Simulation summary

formula & theory & remark & hole barrier [eV] \\
\hline
CdLu deposited on a-Al$_2$O$_3$ & r2SCAN with HSE06 band edges & a learned potential made the glass; doubtful & 4.93 \\
Al deposited on a-ZrO$_2$ & r2SCAN with HSE06 band edges & a learned potential made the glass; doubtful & 4.29 \\